First-principles data

Q: What does r²SCAN give for the (11-20) surface of CdZrN2 in P3m1?
A: The surface energy is 1.44 J/m².

Q: What does r²SCAN give for the (1 1 0) surface of LuMoO4 in C2/c?
A: The surface energy is 1.21 J/m².

Q: What does r²SCAN give for the (1 0 1) surface of BaPdSn3 in I4mm?
A: The surface energy is 0.72 J/m².

Q: What does r²SCAN+rVV10 give for the (0 0 1) surface of TbScTe in P4/nmm?
A: The surface energy is 1.33 J/m².